Computed values

[ωB97X-D3(BJ)] gaseous GeBrI, name: bromoiodogermylene: harmonic frequency 1 of 3 (lowest to highest) = 93 cm-1, harmonic frequency 2 of 3 (lowest to highest) = 258 cm-1, harmonic frequency 3 of 3 (lowest to highest) = 301 cm-1
[r2SCAN+rVV10] NH₂/H-terminated AlN(10-10) (one NH₂ on each surface Al, one H on each surface N), band of the antisymmetric N-H stretch of weakly hydrogen-bonded NH2 bonded to Al (2 modes per cell) at the reacting site before the step N-H* + SiMe3(NMe2) → N-SiMe3* + HNMe2, supercell cross-section 0.9 nm²: intensity-weighted centroid of the harmonic frequencies = 3556 cm-1, harmonic frequency with H replaced by D = 2614 cm-1
[RPBE at r2SCAN's lattice] monoclinic hafnia, (Si_Hf + Sr_Hf) complex, charge -2, C1 symmetry, local vibrational mode: the highest of 3, mainly a stretch of O-Si (remark: its lab check passed, but had no case like this): wave number within the harmonic approximation = 966 cm-1
[PBEsol at r2SCAN's lattice] hexagonal gallium(III) nitride, point defect Fᵢ, charge +1, C1 symmetry, local vibrational mode: the 2nd highest of 2, in a phonon gap (remark: its lab check passed, but had no case like this): wave number within the harmonic approximation = 410 cm-1
[rev-vdW-DF2] β-Si3N4(0001) with 6.0 NH2 and 6.0 NH per nm², band of the C-H stretch of CH3 bonded to N (mixed with the symmetric C-H stretch of CH3 bonded to N; the 3rd highest in wavenumber of 3 such; 2 modes per cell) at the reacting site after the step N-H* + Hf(NMe2)4 → N-Hf(NMe2)3* + HNMe2, 1.5 nm² cell (remark: such values missed their lab check in r2SCAN+rVV10; the product may have lower forms): intensity-weighted centroid of the harmonic frequencies = 2810 cm-1
[r2SCAN+rVV10] (2×1) phase of H-covered Si(001), band of the wag of BH2 bonded to Ge and Si (one mode per cell) at the reacting site after the step BH3(g) + H* → BH2* + H2(g) (at a surface Ge atom next to Si), supercell cross-section 2.4 nm² (remark: the product may have lower forms): wave number (harmonic) = 807 cm-1, harmonic frequency with H replaced by D = 615 cm-1
[PBEsol at r2SCAN's lattice] 4H-SiC [P63mc], interstitial C next to interstitial C, 4H polytype, charge 0, Cs symmetry, local vibrational mode: the 3rd highest of 7, mainly a stretch of C-C: wave number within the harmonic approximation = 1318 cm-1
[HSE06 at r2SCAN's lattice] α-quartz silicon dioxide, (B_Si + C_Si) complex, charge 0, C1 symmetry, local vibrational mode: the 3rd highest of 6 (remark: its lab check passed, but had no case like this): wave number within the harmonic approximation = 1369 cm-1
[r2SCAN+rVV10] zincblende ZnS(110) surface with one H₂S adsorbed per surface Zn atom and 1/3 of the molecules dissociated to SH + H, band of the S-H stretch of SH2 bonded to Zn (the 3rd highest in wavenumber of 6 such; one mode per cell), supercell cross-section 1.2 nm²: wave number (harmonic) = 2343 cm-1, anharmonic wavenumber estimated from a Morse potential = 2176 cm-1, harmonic frequency with H replaced by D = 1685 cm-1
[r²SCAN] monoclinic zirconium dioxide [P2₁/c], (Si_Zr + Hᵢ) complex, charge +1, C1 symmetry, local vibrational mode: the 2nd highest of 6, a bend or wag of H across its bond to O: wave number within the harmonic approximation = 1082 cm-1, harmonic wavenumber after ¹⁶O → ¹⁸O isotopic substitution of one oxygen atom 0.99 Å from the defect's hydrogen = 1080 cm-1
[r²SCAN] beta-Ga2O3 [C2/m], Ca on Ga's site next to interstitial H, charge 0, at a 6-fold site of Ga, C1 symmetry, local vibrational mode: the 2nd highest of 3, a bend or wag of H across its bond to O: wave number within the harmonic approximation = 1316 cm-1, harmonic mode frequency ω (80-site supercell, Brillouin zone sampled at one point) = 1322 cm-1, harmonic vibrational frequency of the deuterated defect (H → D) = 952 cm-1, harmonic wavenumber after ¹⁶O → ¹⁸O isotopic substitution of one oxygen atom 1.00 Å from the defect's hydrogen = 1314 cm-1
[GGA-PBEsol] diamond-cubic germanium [Fd-3m], (Hᵢ + Hᵢ) complex, at the measured lattice, charge 0, Cs symmetry, local vibrational mode: the highest of 4, mainly a stretch of H-H (remark: the cell may be too small): harmonic mode frequency ω (64-site supercell, Brillouin zone sampled at one point) = 3687 cm-1